{"compound": "MoNiSi", "space_group": "F4̄3m, cubic", "system": "on the lattice of TaNiSi", "method": "PBE", "net magnetic moment [μB/atom]": 0.55}